Q: What does r²SCAN+rVV10 give for GaEt3 adsorbed on hydroxylated rutile SnO2(110), with 4.7 terminal OH and 4.7 bridging OH per nm² (coverage 0.78 per nm², intact) (remark: the gap nearly closes, so it's sensitive to the cell and method; at best metastable, as a reacted form is lower in r2SCAN+rVV10)?
A: The net atoms-in-molecules (Bader) charge on the adsorbate is 0.00 e and the E_vac(after adsorption) − E_vac(before adsorption) is 0.33 eV.

Task: estimate the DFT (r2SCAN) result for a Zn atom (bonded to 5 O; 3.30 Å from the defect) at an O vacancy holding one H (charge -1; as H on metal; the missing O was bonded to 1 In, 1 Ga and 2 Zn; nearest metals Ga at 1.9 Å, Zn at 2.1 Å, In at 2.3 Å, Ga at 2.4 Å and Zn at 2.5 Å) in amorphous InGaZnO4 (cooled at 270 K/ps) (remark: such values missed their lab check; a learned potential made the glass; metals trap two of the electrons, and in HSE06 such forms are almost never as stable as charge +1).
Answer: ⁶⁷Zn quadrupole coupling constant (C_Q) 25.2 MHz and electric field gradient asymmetry parameter 0.43

Task: estimate the rev-vdW-DF2//r²SCAN+rVV10 result for the reaction N-H* + SiMe3(NEt2) → N-SiMe3* + HNEt2 (SiMe3(NEt2) = (diethylamino)trimethylsilane) on amorphous Si3N4 with 4.3 NH2 and 4.3 NH per nm² (1.16 nm² cell) (remark: not checked against measurements; its edge-sharing tetrahedra may be unusually reactive; one patch of a glass that a learned potential made; the slab has a lower form).
Answer: reaction energy from the separated reactants to the adsorbed products -0.86 eV, reaction energy from the separated reactants to the separated products -0.29 eV, overall energy change from isolated reactants to isolated products (with annealing of the surface) -0.45 eV and byproduct desorption energy, E_des 0.57 eV

Task: estimate the HISS result for a C dangling bond (backed by three Si, a C adatom on the hollow site) near the interface of SiO2 on the polar faces of 4H-SiC (model 4) (0.4 Å into the amorphous SiO2 from interface 1, the Si face, (0001), of 4H-SiC against SiO2) (remark: one site in one model; the same calculation in HSE06 missed its lab check).
Answer: thermodynamic charge-state transition energy (+1/0) measured from the valence band top of 4H-SiC 0.30 eV and thermodynamic charge-state transition energy (0/-1) measured from the valence band top of 4H-SiC 2.54 eV

Q: What does hybrid DFT (HSE06) give for the point defect Mo_Ga in α-gallium(III) oxide (space group R-3c) (remark: this charge state isn't settled)?
A: The shortest Mo–O separation, defect charge 0 is 2.06 Å and the displacement of Mo from the lattice site in charge state 0 is 0.06 Å.

Task: estimate the HSE06 on r²SCAN+rVV10 geometries result for 2H-MoS2 (space group P63/mmc) doped with 2.3×10²¹ cm⁻³ vanadium occupying 12.5% of the molybdenum sites (bulk layered crystal, periodic array of neutral dopants, at the undoped r2SCAN+rVV10 lattice, no spin-orbit coupling) (remark: not checked against measurements).
Answer: shift of the lowest split CBM level upon doping 0.104 eV, spectral weight of the lowest sublevel of the split CBM 74 %, energy of the second-lowest split conduction-band-edge level in the doped crystal relative to the undoped edge 0.180 eV and spectral weight of the second-lowest sublevel of the split CBM 23 %

Q: What does hybrid DFT (HSE06) give for Na migration by the interstitial mechanism in diamond cubic Si (space group Fd-3m) (path: the lowest for long-range travel, charge +1) (remark: the same calculation in r2SCAN missed its lab check)?
A: The lowest principal component of the activation elastic dipole tensor, transition state minus the orientation average of the ground state (positive if the crystal expands) is -5.1 eV, the intermediate principal component of the activation elastic dipole, saddle point minus orientation-averaged ground state (positive if it expands the crystal) is 5.7 eV and the maximum eigenvalue of the elastic dipole difference P_saddle − ⟨Pgs⟩, with ⟨ ⟩ the average over orientations (positive = expansive) is 5.7 eV.

Task: estimate the ωB97M-V//ωB97X-D3(BJ) result for gaseous ZrCpCl2⁻ (triplet, anion of: dichloro(cyclopentadienyl)zirconium) (remark: a ground state's spin is unsure).
Answer: E(singlet) − E(triplet) 0.08 eV

Task: estimate the RPBE on r²SCAN+rVV10 geometries result for a VN(001)/P4mm-KNbO3(001)/VN(001) capacitor under short-circuit boundary conditions (17 cation planes thick, ending in KO, rock-salt VN strained to fit the film, abrupt single-domain model, polarity named as it started) (remark: the same calculation in HSE06 missed its lab check; the film lost most of its polarization as it relaxed; carriers spilled into the film in r2SCAN+rVV10, so barriers and fields reflect a pinned band edge, not the interface; rough, as the potential in the film isn't linear).
Answer: n-type SBH (polarization away from the interface) -0.53 eV, n-type SBH (polarization into the interface) -0.56 eV, Φp (P pointing away from the interface) 2.13 eV and hole Schottky barrier height with polarization pointing toward the interface 2.15 eV

Task: estimate the HSE06 on r²SCAN geometries result for an O atom (bonded to 1 In and 2 Zn at 1.86 to 1.97 Å) in amorphous indium gallium zinc oxide with an atomic ratio of In:Ga:Zn = 1:1:4 (defect-free, quenched sample 1) (remark: such values missed their lab check; a learned potential made the glass).
Answer: ¹⁷O quadrupolar coupling constant C_Q 4.68 MHz

Task: estimate the r²SCAN + Kubo-Greenwood on PBEsol geometries result for random substitution of aluminum by iridium in AlIr (space group Pm-3m) (11.8 per 100 lattice sites, or 24% of the Al sites, atoms at rest, averaged over directions) (remark: not checked against measurements; spin-orbit coupling, which is left out, would probably raise it; a cell changed shape, which a film might not allow).
Answer: ρ_res 200 uOhm cm and residual resistivity per unit defect concentration 17 μΩ cm per % of sites

Task: estimate the rev-vdW-DF2 result for the reaction CH3OH* → CH2OH* + H* on N-terminated ε-TaN(10-11).
Answer: d(C–H) at the transition state for the bond being cleaved 1.35 Å, rigid-slab imaginary frequency at the first-order saddle point, given as a positive number 842 1/cm, transition-state net Bader charge of the adsorbate -0.32 e and ΔZPE‡ (forward) -0.14 eV

Q: What does r²SCAN with HSE06 band edges give for La on Si's site in zinc-blende GeSi (space group F-43m) (in the growth that favours it most, with chemical potentials relative to the elements of -2.26 eV for La and 0 eV for Si) (remark: not converged with the cell's size; the defect may not keep this charge in a larger cell; not checked against measurements)?
A: The E_f(q = -2, EF = E_VBM) is 6.48 eV.

Q: What does scalar-relativistic ωB97M-V give for an isolated pair of neutral Zr and Pt atoms (lowest electronic state found, relative to the separate atoms) (remark: not checked against measurements)?
A: The potential energy of interaction with the atoms 0.35 Å apart is 10491.7 eV, the potential energy of interaction with the atoms 0.4 Å apart is 7215.6 eV, the potential energy of interaction with the atoms 0.45 Å apart is 5049.5 eV, the potential energy of interaction with the atoms 0.5 Å apart is 3575.1 eV, the potential energy of interaction with the atoms 0.6 Å apart is 1923.7 eV and the potential energy of interaction with the atoms 0.7 Å apart is 1113.1 eV.

Q: What does r²SCAN-D4//ωB97X-D3(BJ) give for the gas-phase dissociative ionization e⁻ + WOCl4(SMe2) → WOCl3(SMe2)⁺ + Cl + 2 e⁻ (remark: not checked against measurements)?
A: The thermodynamic threshold (T = 0 K) is 9.99 eV.

Task: estimate the B3LYP-D4/C-PCM with no outer waters result for [Ru(C3H3O4)(H2O)4]²⁺ in aqueous solution (octahedral, doublet, ligand bound by 2 carboxyl O, protonated at carboxyl O; ligand, in any protonation state: malonate).
Answer: bond distance from ruthenium to the nearest carboxyl oxygen of the ligand 1.968 Å, greatest interatomic distance between ruthenium and a carboxyl oxygen bonded to it 2.054 Å, distance from Ru to the nearest coordinated water oxygen 2.037 Å and longest Ru–O(H2O) bond 2.097 Å